1. SrLaFeSnO$_{6}$ [No. 7]: EV93 (remark: not the ground state) largest local spin magnetic moment μ$_{spin}$ 4.025 Bohr magnetons
2. RbLiZnO$_{2}$ [No. 12], $\mathrm{Au_{Zn}}$ defect, on 1 of 6 sublattice sites: r2SCAN+D4 net μ$_{spin}$ per cell 1 Bohr magnetons, largest local spin magnetic moment μ$_{spin}$ 0.327 Bohr magnetons
3. NaHgSe (010) [No. 12], film thickness 10.7 Å: HSE12 conduction band minimum below the vacuum level 2.64 eV
4. HfZrTi$_{2}$S$_{8}$ [No. 12]: HISS (remark: doubtful) average electron effective mass 0.63 m0
5. VNbW2O10 [P4mm]: HSE06 calculated HOMO-LUMO gap 0.825 eV, largest local spin magnetic moment μ$_{spin}$ 0.750 Bohr magnetons
6. In4AlAs4Sb [Cm]: r2SCAN a 7.491 Å, lattice constant b 4.340 Å, c lattice constant 17.79 Å, crystal density 5.262 g/cc, avg. NN distance r$_{NN}$ 2.606 Å, average distance d$_{avg}$ from Sb to the 4 nearest atoms 2.702 Å
7. Fe$_{5}$Co$_{3}$B$_{8}$ [No. 8], $\mathrm{Pt_{Co}}$ defect (site 1 of 2), on 1 of 6 sublattice sites: HSE06 (remark: doubtful: it includes the strain energy of another functional's geometry) energy of substitution 0.12 eV
8. Pb$_{3}$SnS$_{4}$ [No. 6], neutral $\mathrm{V_{S}}$ defect (site 4 of 4), 32-atom cell, chemical potentials of the pure elements: HSE06 (remark: doubtful: it includes the strain energy of another functional's geometry) defect formation enthalpy ΔH$_{f}$ 1.88 eV
9. MgHN [Ama2], (110) surface, 5.3 Å film: PET-OMat-S+D3(BJ) (machine-learned potential) E$_{surf}$ 1.27 J/m^2
10. ZrNb5Ir2 [P-4m2]: MS2 (remark: doubtful: it includes the strain energy of another functional's geometry) formation energy -0.41 eV atom⁻¹
11. Ti$_{3}$Fe$_{5}$RuSi$_{3}$ [No. 44]: SevenNet-l3i5 (machine-learned potential) arithmetic mean of the Voigt and Reuss shear moduli 61.07 GPa, E$_{VRH}$ 168.2 GPa, highest Γ-point phonon frequency of the simulation cell 349.2 cm-1, ΔH$_{mix}$ relative to TiFe$_{2}$Si (Fm-3m) and TiRu$_{2}$Si (Fm-3m) 55.90 meV per atom, isotropic Poisson ratio (VRH) 0.377, longitudinal sound speed in the polycrystalline material 6.621 km s⁻¹
12. HfZrCS [No. 160]: PBEsol mean atomic volume 14.7 Å3/atom